Calculated properties

We ran r2SCAN with HSE06 band edges on Sn vacancy in RhSnS in P21/c and found that its zero phonon line (electron capture at charge 0) is 0.32 eV, its relaxation energy (electron capture at charge 0) is 0.06 eV, its emission peak if radiative (electron capture at charge 0) is 0.26 eV and its emission width at 300 K (electron capture at charge 0) is 0.14 eV.
We ran r2SCAN with HSE06 band edges on a Ti-on-Sr antisite defect (Ti_Sr) in SrTiO3 in R-3c, no. 167 (remark: further charges may be stable; By its imaginary polar vibration the perfect crystal would distort at 0 K, and these numbers are for the undistorted form) and found that its zero phonon line (hole capture at charge +1) is 2.70 eV, its relaxation energy (hole capture at charge +1) is 0.85 eV, its mean phonon energy (hole capture at charge +1) is 66 meV, its lower bound on the Huang Rhys factor (hole capture at charge +1) is 13.0, its classical barrier to nonradiative capture (hole capture at charge +1) is 1.00 eV and its emission peak if radiative (hole capture at charge +1) is 1.85 eV.